Calculated properties

| crystal | symmetry | case | method | remark | ⁹¹Zr dipolar hyperfine term T (A∥ = a_iso + 2T) [MHz] |
|---|---|---|---|---|---|
| baddeleyite-type HfO2 | - | Zr-Si pair (Zr_Hf–Si_Hf), charge -1, spin 1/2, about C1 symmetry, nucleus: Zr with 7 O at 2.09 to 2.22 Å, part of the defect, 3.33 Å from the atom with the most spin | DD-PBE0 on HSE06 geometries | the isotropic part lacks core polarization | 0.24 |
| m-ZrO2 | - | substitutional Ir on the Zr site (Ir_Zr), charge +3, spin 2, about C1 symmetry, nucleus: Zr with 7 O at 2.04 to 2.26 Å, 3.23 Å from the atom with the most spin | PBEsol on HSE06 geometries | hardly checked against measurements for such a metal; not a gapped ground state in this method; the isotropic part lacks core polarization | -0.99 |
| zircon-type ZrSiO4 | - | H-H pair (H_i–H_i), charge -1, spin 1/2, about C1 symmetry, nucleus: Zr with 8 O at 2.19 to 2.33 Å and 1 H at 2.31 Å, with the most spin | DD-PBE0 on HSE06 geometries | hardly checked against measurements for such a metal; this charge is never the stable one; the orbital term is left out, and may be large; the isotropic part lacks core polarization | 22.5 |
| ordered Hf0.5Zr0.5O2 | Pc | Al-Al pair (Al_Hf–Al_Hf), polar orthorhombic phase, Hf and Zr in alternate (001) planes, charge -1, spin 1/2, about C1 symmetry, nucleus: Zr with 7 O at 2.05 to 2.35 Å, 3.52 Å from the atom with the most spin | DD-PBE0 on HSE06 geometries | this charge is never the stable one; the isotropic part lacks core polarization | -0.35 |